Calculated properties

bare anatase TiO2(101), Si atom (bonded to 3 H and N; one of 3 alike) of intact adsorbed trisilylamine, coverage 0.86 per nm² by r²SCAN+rVV10 (remark: at best metastable, as a reacted form is lower) -> shortest Si–H bond length 1.47 angstrom, maximum bond distance r_max(Si–H) 1.50 angstrom, Si–N bond length 1.73 angstrom, perpendicular height above the outermost heavy atom of the adsorbate-free substrate 2.5 angstrom